trigonal LiBaZnF6 [P312]
functional: DFT-HSE06
remark: doubtful: a missing or small moment may come from starting with too little spin, or none
calculated bandgap energy: 0.0 eV

orthorhombic PbSi4C [Imm2], uniaxially strained by -1.2% along [010]
functional: DFT-HSE06
calculated bandgap energy: 0.0 eV

Mo3WN8 [P-6m2]
functional: DFT-HSE06
calculated bandgap energy: 1.4 eV

tetragonal Sc2GaAlN4 [P4/mmm], under 4.5 GPa pressure
functional: DFT-HSE06
calculated bandgap energy: 1.7 eV